DFT results

When ruthenium substituting for aluminum at the coincidence interface of Al3Sc(111) with two graphene layers (solute at the most open Al position (substitutional), 0.87 nm² per solute, 3:16 matched surface cells, 30° in-plane twist, 1.8% and 1.8% strain on graphene) is calculated with r²SCAN+rVV10 (remark: not checked against measurements; an idealized interface, with no sites tried inside the graphene; a lower, rearranged form isn't counted), the segregation energy relative to a substitutional site in bulk Al3Sc (negative = favorable segregation) is 0.78 eV.